Within LDA+SOC, a (11-20) film of BaGeAs (t ≈ 9 Å, outermost As atoms replaced with Sb) is found to have a work function of 3.5 eV.
Cd$_4$O$_2$TeSe (I-4, No. 82) was studied in GGA-PBEsol, where its bulk modulus equals 70 GPa.
Within HSE06, the (100) surface of Sr2Sc2Bi2S (I4/mmm) (4.9 Å film) (remark: doubtful: it includes the strain energy of another functional's geometry) is found to have a surface energy of 0.6 J/m².
Within MS0, the (0 1 0) surface of V$_4$Ni$_2$P$_3$ (Amm2, No. 38) (thickness t = 5.2 Å) (remark: doubtful) is found to have a density of states within about 0.2 eV of the Fermi level of 0.554 states/eV per atom, a spin polarisation near the Fermi level of -15.77 % and a largest spin moment on one atom of 1.711 μB.
Within BLYP+D3(BJ), C substituting for N in Li3N (P6/mmm) (1 in 8) (remark: doubtful: it includes the strain energy of another functional's geometry) is found to have a substitution energy of 4.4 eV.
Nb$_6$Mo$_5$Rh (Immm, No. 71) was studied in OFR2, where its density of states within about 0.4 eV of the Fermi level equals 0.599 states/eV per atom.
The (11-20) surface of RuNi2Cu (R3m) (5.1 Å film) was studied in GGA-PBEsol, where its density of states within about 0.2 eV of the Fermi level equals 1.631 states/eV per atom, its spin polarisation near the Fermi level equals -33.96 % and its largest spin moment on one atom equals 0.605 μB.
The (0 0 1) surface of Ga$_2$AsSb (P2$_1$, No. 4) (thickness t = 10.9 Å) was studied in WC, where its density of states within about 0.2 eV of the Fermi level equals 0.364 states/eV per atom.
Within r²SCAN, TaNb$_6$C$_3$N$_4$ (Cm, No. 8) is found to have a density of states within about 0.4 eV of the Fermi level of 0.459 states/eV per atom.
Within r²SCAN, a (10-10) film of LaRuZn (about 12 Å thick (on the ordered crystal's own axes), with Nd for the outermost La) is found to have a density of states within about 0.2 eV of the Fermi level of 0.581 states/eV per atom, a spin polarisation near the Fermi level of 10.06 % and a largest spin moment on one atom of 3.103 μB.
The (0 1 0) surface of marcasite-type cobalt diselenide (thickness t = 8.6 Å) was studied in HSE06 (remark: doubtful: it includes the strain energy of another functional's geometry), where its surface energy equals 0.4 J/m².
LaIrPdGa$_2$ (P4/nmm, No. 129) was studied in PET-OMAD-S (machine-learned potential) (remark: doubtful: it relaxed to a cell whose proportions differ from the given one's by over 8%), where its volume equals 19 Å³ per atom.
The (1 1 0) surface of La$_4$HfAs$_5$ (I4, No. 79) (thickness t = 13.3 Å) was studied in MS1, where its density of states within about 0.2 eV of the Fermi level equals 0.251 states/eV per atom.
Within PET-OMat-S (machine-learned potential), Rb7KH2Cl2Br4 (Cm) is found to have a bulk modulus of 12 GPa.
A Si-on-P substitution (4-fold site) in Na$_3$Ca$_3$AlP$_4$ (P6$_3$mc, No. 186) (1 in every 16 substituted) was studied in r2SCAN+rVV10, where its substitution energy equals 2.8 eV.
Within HSE06+D3(BJ), ZrTi$_3$Te$_8$ (R-3m, No. 166) is found to have a calculated band gap of 0.0 eV.
Within r²SCAN, neutral Zn on the Hg site in HgZnTe$_2$ (Pna2$_1$, No. 33) (32 atoms per supercell) is found to have a mean outward shift of the defect site's first shell of neighbours of -0.153 Å and a largest shift of a host atom of 0.160 Å.
BaCuPd$_2$O$_4$ (Ama2, No. 40) was studied in MACE-MPA-0 (machine-learned potential), where its bulk modulus equals 128 GPa.
Within r²SCAN, a neutral Ag self-interstitial in NaAg$_2$SbBr$_6$ (R3, No. 146) (30 atoms per supercell) is found to have a largest shift of a host atom of 0.693 Å.
Within r²SCAN, an Al-on-Ga substitution in La$_5$Ru$_3$Ga$_2$ (I2$_1$3, No. 199) (1 in every 8 substituted) is found to have a lattice constant a of 9.909 Å, a mean distance from the doped site to its 3 nearest neighbours of 2.622 Å and a change in volume per atom of 0.218 %.
ScGa$_2$CrO$_6$ (R3, No. 146) was studied in GGA-PBEsol, where its shear modulus (Hill average) equals 85.45 GPa, its Young's modulus (Hill average) equals 225.2 GPa, its elastic constant C11 equals 343.7 GPa, its elastic constant C12 equals 172.7 GPa, its elastic constant C13 equals 135.4 GPa and its elastic constant C33 equals 290.1 GPa.
Within r2SCAN+rVV10, a neutral Cu vacancy in RuCo2Cu (P4/mmm) (32-atom cell) is found to have a density of states within about 0.4 eV of the Fermi level of 0.562 states/eV per atom, a spin polarisation near the Fermi level of -22.64 %, a net spin moment of the cell of 46.44 μB and a largest spin moment on one atom of 2.154 μB.
The (11-20) surface of Zr3N4 (R-3m) (3.4 Å film) was studied in HISS, where its electron affinity equals 2.4 eV.
Within HSE06+D3(BJ), a neutral Hf-site vacancy (site 2 of 2) in Hf$_3$TaSe$_8$ (P-3m1, No. 164) (36 atoms per supercell) is found to have a density of states within about 0.4 eV of the Fermi level of 0.352 states/eV per atom.